First-principles data

crystal & symmetry & system & method & remark & substitutional energy [eV] \\
\hline
CsRbCd2Sb2 & P-3m1 & Bi substituting for Sb, 1 in 8 & r2SCAN+D3(BJ) & doubtful: it includes the strain energy of another functional's geometry & 0.33 \\
barium orthotitanate & P2$_{1}$/c & $\mathrm{Ca_{Ba}}$ (8-fold site), 1 out of 8 & PBEsol & - & 0.10 \\
CaMgCu & P2$_{1}$/c & $\mathrm{Li_{Mg}}$, 1 out of 8 & SevenNet-0 (machine-learned potential) & - & 0.11 \\
titania-II & - & $\mathrm{Ir_{Ti}}$, 1 out of 8 & LDA & doubtful: it includes the strain energy of another functional's geometry & 7.84 \\
Cu3Si & C2/m & In substituting for Si, 1 in 8 & r2SCAN & - & 0.35 \\
La$_{4}$SnAsS$_{2}$ & P2/m & $\mathrm{Si_{As}}$, 1 out of 4 & N12 & doubtful: it includes the strain energy of another functional's geometry & 1.86 \\
ScTi2Fe3 & P4/mmm & V substituting for Ti, 1 in 8 & r2SCAN & - & 0.13 \\
CuGePSe & R3m & As substituting for Se, 1 in 13 & vdW-DF3-opt2 & doubtful: it includes the strain energy of another functional's geometry & 0.85 \\
CaLaPdCu & F$\bar{4}$3m & $\mathrm{Ba_{La}}$, 1 out of 8 & r2SCAN & doubtful & 0.74 \\
ZrSnS2Te2 & P3m1 & Bi substituting for Sn (next to 6 S), 1 in 8 & r2SCAN+D3(BJ) & - & 0.45 \\
YMnPt$_{6}$ & P4/mmm & $\mathrm{Cu_{Pt}}$ (next to 4 Mn and 8 Pt), 1 out of 24 & HSE06 & - & 0.32 \\
HfZr$_{2}$PtTe$_{8}$ & P3m1 & $\mathrm{Bi_{Te}}$ (site 3 of 8), 1 out of 32 & vdW-DF-C09 & doubtful: it includes the strain energy of another functional's geometry & 1.48 \\